Computed values

* AlGa2Bi2Sb5 (space group R3m), on the lattice of In2Ga2AlSb5: r2SCAN density of states N(E) averaged over approximately EF ± 0.2 eV 0.353 states/eV per atom
* Zn2HgMgS4 (space group R3m), -2.4% biaxial strain in the (0001) plane: PBEsol softest optical mode frequency at q = 0 (negative if unstable) 29.59 cm-1
* Sn2Ti6O (space group P-3m1): r²SCAN+rVV10 density of states N(E) averaged over approximately EF ± 0.2 eV 0.848 states/eV per atom
* β-cadmium diphosphide (space group P43212): r²SCAN-L E_f -0.18 eV/atom
* Mo7Ti (space group P4/mmm), -3% biaxial strain in the (001) plane, other dimensions held: HISS (remark: doubtful: the k-mesh, or the interpolation on it, may be too coarse) density of states N(E) averaged over approximately EF ± 0.2 eV 0.407 states/eV per atom
* RhCuNb2 (space group C2/m): r2SCAN theoretical density 9.628 g/cm³, average distance from each atom to its closest neighbor 2.742 Å, lattice constant a 9.690 Å, b-axis lattice constant 5.529 Å, cell parameter along the c axis 7.601 Å, conventional unit-cell parameter β 116.5 °
* GaSc3O (space group P63/mmc): HSE06 density of states N(E) averaged over approximately EF ± 0.2 eV 0.793 states/eV per atom
* SrCO3 (strontium carbonate) (space group Imm2), on the lattice of BaCO3: WC theoretical minimum direct energy gap 4.265 eV
* AuRuZrSc (space group P4mm): rev-vdW-DF2 (remark: doubtful) mean Fermi velocity ⟨vF⟩ 3.759 10⁵ m/s
* Ti4WC4 (space group I4/m): PBEsol+DMFT largest paramagnetic-state d-shell local moment at long times 0.059 Bohr magnetons, largest instantaneous d-shell moment m_inst 1.516 Bohr magnetons, mass enhancement m*/m 1.057
* SrMg2Br6 (space group P-62m): r2SCAN theoretical density 4.142 g/cm³, average distance from each atom to its closest neighbor 2.773 Å, lattice constant a 7.341 Å, cell parameter along the c axis 5.288 Å, mean bond length between the Mg site and its 9 nearest neighbours 3.182 Å
* V2Nb (space group Fd-3m): r2SCAN volume 15.1 Å³/atom
* Bi4As2S3 (space group P-3m1): rVV10 E_f -0.24 eV/atom
* Cd2CaCs2S4 (space group C2/m), +2.4% uniaxial strain along [100]: r²SCAN+SOC theoretical band-gap energy 2.46 eV
* CoWN2 (space group P63mc): PBEsol (remark: not the ground state) softest optical mode frequency at q = 0 (negative if unstable) 47.97 cm-1
* Zn4MgSe2Te3 (space group R3m): PBEsol+D3(BJ) (remark: doubtful: it includes the strain energy of another functional's geometry) E_f -0.50 eV/atom